With DFT (PBEsol), we obtain for In<sub>2</sub>NiLaSi (Imm2) a formation energy from the elements of -0.4 eV atom⁻¹.